| crystal | symmetry | case | theory | remark | surface energy γ [J m⁻²] |
|---|---|---|---|---|---|
| Ba6Sr8Ca | R-3 | (0001) surface, 8.5 Å film | r2SCAN | - | 0.39 |
| Ga$_2$Y$_4$N | I4/mmm | (001) surface plane, 7.4 Å slab | HSE06 | doubtful: it includes the strain energy of another functional's geometry | 0.75 |
| VFe4AlSi2 | R-3m | (11-20) surface, 7.8 Å film | PBEsol | doubtful | 2.84 |
| Y2Pt2In | P4/mbm | (100) surface, 3.8 Å film | r2SCAN | - | 1.42 |
| Cu$_6$TaTi$_2$ | P6/mmm | (11-20) surface plane, 10.9 Å slab | PET-MAD-S 1.6 (machine-learned potential) | - | 2.24 |
| CoMoVTi | F-43m | (110) surface plane, 8.4 Å slab | LDA | doubtful: it includes the strain energy of another functional's geometry | 2.96 |
| NaAlSi | P4/nmm | (100) surface, 6.2 Å film | r2SCAN+D3(BJ) | doubtful: it includes the strain energy of another functional's geometry | 0.91 |
| Bi3SbTe6 | P21/m | (010) surface, 8.6 Å film | LDA | doubtful: it includes the strain energy of another functional's geometry | 0.34 |
| Pt2AuCu | R-3m | (10-10) surface, 8.0 Å film | PBEsol | - | 1.89 |
| W$_3$Nb$_5$ | P4/mmm | (110) surface plane, 11.4 Å slab | HSE06 | doubtful: it includes the strain energy of another functional's geometry | 2.79 |
| TlRbS | P3m1 | (11-20) surface plane, 6.4 Å slab | r2SCAN | - | 0.25 |
| CdPb$_2$Se$_2$Te | Immm | (010) surface plane, 12.1 Å slab | MACE-MPA-0 (machine-learned potential) | - | 0.11 |
| Ti$_2$Ge | P-62m | (10-10) surface plane, 17.9 Å slab | PBEsol | - | 2.37 |
| CuRh$_3$Mg$_4$ | I4/mmm | (100) surface plane, 8.7 Å slab | SevenNet-0 (machine-learned potential) | - | 1.36 |
| Sn$_2$Au$_3$Pd$_2$ | C2/m | (110) surface plane, 9.8 Å slab | WC | doubtful: it includes the strain energy of another functional's geometry | 0.91 |
| Zn$_5$ZrMg$_4$ | P4/mmm | (110) surface plane, 6.8 Å slab | WC | doubtful: it includes the strain energy of another functional's geometry | 1.16 |
| Al$_2$Pt$_4$YMg | R-3m | (11-20) surface plane, 10.7 Å slab | r2SCAN+D3(BJ)-ATM | doubtful: it includes the strain energy of another functional's geometry | 1.68 |
| MgAgBi | P4/nmm | (001) surface, 13.7 Å film | HSE06 | doubtful: it includes the strain energy of another functional's geometry | 0.30 |
| AlCuNi$_2$ | Pmmm | (110) surface plane, 8.2 Å slab | HSE12s | doubtful: it includes the strain energy of another functional's geometry | 1.68 |
| Mg2Zn3S4Te | R3m | (11-20) surface, 3.9 Å film | MACE-MPA-0+D3(BJ) (machine-learned potential) | - | 0.39 |
| InZnAuSc | F-43m | (110) surface plane, 11.7 Å slab | HISS+SOC | doubtful: it includes the strain energy of another functional's geometry | 0.96 |
| Pd$_4$Mo | R-3m | (10-11) surface plane, 4.7 Å slab | r2SCAN+D3(BJ)-ATM | - | 2.12 |
| Mg5In6Ga | Immm | (001) surface, 6.7 Å film | r2SCAN | - | 0.67 |
| Co$_6$TaSi$_6$ | P6/mmm | (10-11) surface plane, 10.9 Å slab | PET-OMat-S (machine-learned potential) | - | 1.99 |
| Ag2CuInS4 | I-4 | (100) surface, 5.6 Å film | HSEsol | doubtful: it includes the strain energy of another functional's geometry | 0.21 |
| BiIn$_2$Ti$_5$ | I4/mmm | (100) surface plane, 6.3 Å slab | PBEsol | - | 1.45 |
| Hg$_2$SeTe | Pmn2$_1$ | (110) surface plane, 8.0 Å slab | mBEEF | doubtful: it includes the strain energy of another functional's geometry | 0.19 |
| SrLaSi3 | Cmcm | (001) surface, 14.1 Å film | r2SCAN+SOC | doubtful: it includes the strain energy of another functional's geometry | 0.65 |
| ZnSrBaP₂ (010) | Cmc2₁ | d_slab = 8.3 Å | BLYP | doubtful: it includes the strain energy of another functional's geometry | 0.60 |
| CuSrSb | P6$_3$/mmc | (11-20) surface plane, 4.5 Å slab | r2SCAN | - | 0.79 |
| SnMgSi$_2$O$_6$ | C2/c | (001) surface plane, 5.1 Å slab | SevenNet-l3i5 (machine-learned potential) | - | 0.56 |
| Pt$_5$Ti$_3$ | P4/mmm | (110) surface plane, 7.0 Å slab | MEAM (force field) | - | 2.24 |